Task: estimate the ωB97M-V//r2SCAN+rVV10 result for the reaction O-[C10H23Si]* + MoO2Cl2 → O-MoOCl2(O[C10H23Si])* at a full inhibitor layer of (dimethylamino)dimethyl(octyl)silane (bound by SiMe2(nOct)(NMe2) + H* → SiC10H23* + C2H7N; 2.7 per nm²), less one molecule per cell, on a-Al2O3 (7.2 OH/nm²) (1.11 nm² supercell) (remark: not checked against measurements; one patch of a glass that a learned potential made; the slab has a lower form).
Answer: transition-state energy relative to the separated reactants 0.45 eV, transition-state energy relative to the adsorbed state 1.00 eV and ΔE, separated reactants → adsorbed products -0.86 eV

Task: estimate the optB88-vdW//r2SCAN+rVV10 result for the reaction RuO4 → RuO3* + O* at a full inhibitor layer of 1-octanethiol (bound by OctSH → C8H17S* + ½ H2; 6.1 per nm²), less one molecule per cell, on clean (111) facet of Cu (1.48 nm² supercell) (remark: not checked against measurements; an unconfirmed saddle; its electronic state is in doubt).
Answer: transition-state energy relative to the separated reactants -1.93 eV, transition-state energy relative to the adsorbed state 0.72 eV and change in transition-state energy on inhibition, inhibited minus uninhibited, most favourable site on each surface -0.03 eV

Task: estimate the r2SCAN+rVV10 result for the reaction Mo(CO)6 → Mo(CO)5* + CO* at a full inhibitor layer of trimethoxy(propyl)silane (bound by Si(nPr)(OMe)3 → SiC5H13O2* + CH3O*; 1.7 per nm²) on bare TiN(100) (1.78 nm² cell) (remark: not checked against measurements; an unconfirmed saddle).
Answer: transition-state energy relative to the separated reactants 0.14 eV, transition-state energy relative to the adsorbed state 0.78 eV and change in transition-state energy on inhibition, inhibited minus uninhibited, most favourable site on each surface 1.23 eV

Task: estimate the r2SCAN+rVV10 result for the reaction MoCl5 → MoCl4* + Cl* at a full inhibitor layer of (dimethylamino)trimethylsilane (bound by SiMe3(NMe2) → SiC3H9* + C2H6N*; 1.2 per nm²) on (2×1) oxygen-covered W(110) surface (½ ML in threefold sites) (1.70 nm² supercell) (remark: not checked against measurements).
Answer: transition-state energy relative to the separated reactants -1.62 eV and ΔE, separated reactants → adsorbed products -2.57 eV

Task: estimate the r2SCAN+rVV10 result for the reaction [C6H6N]* + Ru(EtCp)2 → EtCp* + [C6H6N]Ru(EtCp) (Ru(EtCp)2 = bis(ethylcyclopentadienyl)ruthenium) at a full inhibitor layer of aniline (bound by aniline + OH* → C6H6N* + H2O; 4.6 per nm²), less one molecule per cell, on OH-covered m-HfO2(-111) (terminal hydroxyls: 2.3 nm⁻², bridging hydroxyls: 2.3 nm⁻²) (1.31 nm² supercell) (remark: not checked against measurements; from a constrained structure, not a true saddle).
Answer: transition-state energy relative to the separated reactants 5.61 eV and transition-state energy relative to the adsorbed state 6.42 eV

Task: estimate the r2SCAN+rVV10 result for the reaction MoCl5 → MoCl4* + Cl* at a full inhibitor layer of (dimethylamino)trimethylsilane (bound by SiMe3(NMe2) → SiC5H14N* + ½ H2; 1.9 per nm²), less one molecule per cell, on clean c-TaN(100), distorted (1.54 nm² supercell) (remark: not checked against measurements; its electronic state is in doubt; the ideal slab's distortion is peculiar to this cell).
Answer: transition-state energy relative to the separated reactants -7.06 eV, transition-state energy relative to the adsorbed state 0.73 eV, change in transition-state energy on inhibition, inhibited minus uninhibited, most favourable site on each surface 0.33 eV and ΔE, separated reactants → adsorbed products -7.93 eV

Task: estimate the ωB97M-V//r2SCAN+rVV10 result for the reaction O-H* + HfCl4 → O-HfCl3* + HCl at a full inhibitor layer of (dimethylamino)trimethylsilane (bound by SiMe3(NMe2) + H* → SiC3H9* + C2H7N; 2.5 per nm²), less one molecule per cell, on α-cristobalite SiO2(101) with 4.9 single silanols per nm² (1.63 nm² cell) (remark: not checked against measurements; from a constrained structure, not a true saddle).
Answer: transition-state energy relative to the separated reactants -0.61 eV, transition-state energy relative to the adsorbed state 0.61 eV and change in transition-state energy on inhibition, inhibited minus uninhibited, most favourable site on each surface 0.11 eV

Q: What does ωB97M-V//r2SCAN+rVV10 give for the reaction N-H* + Ru(EtCp)2 → N-Ru(EtCp)* + EtCpH (Ru(EtCp)2 = bis(ethylcyclopentadienyl)ruthenium) at a full inhibitor layer of 1,2-ethanedithiol (bound by ethanedithiol + NH2* → C2H5S2* + NH3; 3.4 per nm²) on amorphous Si3N4 with surface densities of 4.3 NH2 and 4.3 NH per nm² (1.16 nm² supercell) (remark: not checked against measurements; an unconfirmed saddle; its edge-sharing tetrahedra may be unusually reactive; one patch of a glass that a learned potential made; the reference layer relaxed to a lower form; the slab has a lower form)?
A: The transition-state energy relative to the separated reactants is 3.10 eV and the change in transition-state energy on inhibition, inhibited minus uninhibited, most favourable site on each surface is 1.12 eV.

Q: What does ωB97M-V//r2SCAN+rVV10 give for the reaction O-H* + Zr(NMe2)4 → O-Zr(NMe2)3* + HNMe2 (Zr(NMe2)4 = tetrakis(dimethylamido)zirconium) at a full inhibitor layer of butanethiol (bound by BuSH + OH* → C4H9S* + H2O; 3.0 per nm²) on hydroxylated m-ZrO2(-111) surface (4.5 bridging OH/nm²) (1.33 nm² supercell) (remark: not checked against measurements; an unconfirmed saddle; other bonds change too; the true top may be higher)?
A: The transition-state energy relative to the separated reactants is -1.31 eV and the change in transition-state energy on inhibition, inhibited minus uninhibited, most favourable site on each surface is 1.40 eV.

Task: estimate the rev-vdW-DF2//r2SCAN+rVV10 result for the reaction Ru(tmm)(CO)3 → Ru(tmm)(CO)2* + CO (Ru(tmm)(CO)3 = tricarbonyl(trimethylenemethane)ruthenium) at a full inhibitor layer of butylphosphonic acid (bound by BuPO3H2 + OH* → PC4H10O3* + H2O; 3.8 per nm²) on amorphous-like RuO2 layer on Ru(0001) with 3.8 surface OH per nm² (modelling Ru's native oxide) (1.57 nm² supercell) (remark: not checked against measurements; from a constrained structure, not a true saddle; its electronic state is in doubt; one patch of a glass that a learned potential made).
Answer: transition-state energy relative to the separated reactants 3.88 eV, transition-state energy relative to the adsorbed state 4.47 eV and change in transition-state energy on inhibition, inhibited minus uninhibited, most favourable site on each surface 3.30 eV

Task: estimate the rev-vdW-DF2//r2SCAN+rVV10 result for the reaction Hf(NO3)4 → HfN4O12* (with its ring open) at a full inhibitor layer of acetylacetone (enol) (bound by Hacac → C5H7O2* + ½ H2; 2.5 per nm²), less one molecule per cell, on clean (0001) facet of Ru (1.57 nm² supercell) (remark: not checked against measurements; other bonds change too; the true top may be higher).
Answer: transition-state energy relative to the separated reactants -4.20 eV

Task: estimate the rev-vdW-DF2//r2SCAN+rVV10 result for the reaction MoCl5 → MoCl4* + Cl* at a full inhibitor layer of acetic acid (bound by AcOH + OH* → C2H3O2* + H2O; 4.1 per nm²) on amorphous MoO3 with 4.1 OH per nm² (a model of molybdenum's native oxide) (1.46 nm² cell) (remark: not checked against measurements; a structure isn't fully relaxed; from a constrained structure, not a true saddle; may be too low, as electrons probably enter the slab's coarsely sampled conduction band; one patch of a glass that a learned potential made; the reference layer relaxed to a lower form; the top may be a constrained point on the way into the layer).
Answer: transition-state energy relative to the separated reactants -0.54 eV and change in transition-state energy on inhibition, inhibited minus uninhibited, most favourable site on each surface 0.21 eV

Task: estimate the r2SCAN+rVV10 result for the reaction HfCp(NMe2)3 → C11H22HfN3* + H* (by C-H scission, on the surface's metal atoms; HfCp(NMe2)3 = (cyclopentadienyl)tris(dimethylamido)hafnium) on Mo(110), with half a layer of O in threefold hollows (2×1) (1.12 nm² cell) (remark: this method missed its lab check on barriers; a lower path may exist; other bonds change too).
Answer: transition-state energy relative to the separated reactants -1.21 eV

Task: estimate the r2SCAN+rVV10 result for the reaction MoCl5 → MoCl4* + Cl* at a full inhibitor layer of (dimethylamino)trimethylsilane (bound by SiMe3(NMe2) → SiC5H14N* + ½ H2; 1.9 per nm²), less one molecule per cell, on clean (111) facet of Ir (1.59 nm² supercell) (remark: not checked against measurements).
Answer: transition-state energy relative to the separated reactants -4.14 eV, transition-state energy relative to the adsorbed state 0.22 eV, change in transition-state energy on inhibition, inhibited minus uninhibited, most favourable site on each surface -0.13 eV and ΔE, separated reactants → adsorbed products -4.53 eV

Task: estimate the HSE06-D3(BJ)//r2SCAN+rVV10 result for the reaction O-H* + Hf(NMe2)4 → O-Hf(NMe2)3* + HNMe2 (Hf(NMe2)4 = tetrakis(dimethylamido)hafnium) at a full inhibitor layer of (dimethylamino)trimethylsilane (bound by SiMe3(NMe2) + H* → SiC3H9* + C2H7N; 3.3 per nm²), less one molecule per cell, on Si0.5Ge0.5(100) terminated with OH on the Si atom and H on the Ge atom of every dimer, on alternate sides of the row (1.22 nm² supercell) (remark: not checked against measurements; from a constrained structure, not a true saddle; one random arrangement of the alloy).
Answer: transition-state energy relative to the separated reactants -0.65 eV and transition-state energy relative to the adsorbed state 0.20 eV

Q: What does HSE06-D3(BJ)//r2SCAN+rVV10 with a ωB97M-V cluster correction give for the reaction Si-H* + Ru(dmpd)2 → Si-Ru(dmpd)* + Hdmpd (with further changes of bonds; Ru(dmpd)2 = bis(2,4-dimethylpentadienyl)ruthenium) on H/Si(100)-(2×1) at one H per dimer atom (1.18 nm² supercell) (remark: r2SCAN+rVV10 missed its lab check on barriers; a lower path may exist; crowded by its periodic images; the saddle may be that of another motion)?
A: The transition-state energy relative to the separated reactants is 1.01 eV.